Simulation summary

We ran DD-PBE0 on HSE06 geometries on substitutional Hf on the Al site neighboring substitutional Y on the Al site in sapphire (Al$_{2}$O$_{3}$) (charge state 0, total spin 1/2, approximate point group C3) and found that its net unpaired spin on all aluminum atoms combined is 0.02 electrons, its net unpaired spin on all hafnium atoms combined is 0.54 electrons, its net unpaired spin on all oxygen atoms combined is 0.29 electrons and its net unpaired spin on all yttrium atoms combined is 0.15 electrons.

When substitutional Mg on the Al site neighboring substitutional Si on the Al site in 2H-AlN (charge state +1, total spin 1/2, approximate point group C1) is calculated with DD-PBE0 on HSE06 geometries, the net unpaired spin on all aluminum atoms combined is -0.01 electrons, the net unpaired spin on all magnesium atoms combined is 0.02 electrons, the net unpaired spin on all nitrogen atoms combined is 0.98 electrons and the net unpaired spin on all silicon atoms combined is 0.00 electrons.